Simulation summary

| crystal | symmetry | functional | result |
|---|---|---|---|
| LiTaTe3O12 | P1 | r2SCAN | conduction-band effective mass 0.79 m0 |
| CuMgGd | P-62m | r2SCAN | absolute value of eQV_zz/h at the magnesium nucleus 1.80 MHz; highest Mg NQR frequency 0.524 MHz |
| RhLaGeF | P4/nmm | r2SCAN | mean Bader atomic volume of lanthanum 20.3 Å³; mean Bader atomic volume of rhodium 18.6 Å³; mean Bader atomic volume of germanium 20.4 Å³; mean Bader atomic volume of fluorine 13.1 Å³ |
| CdKCsH4 | Cmcm | HSE06 | theoretical minimum direct band gap 3.89 eV; theoretical E_gap with SO coupling 3.74 eV |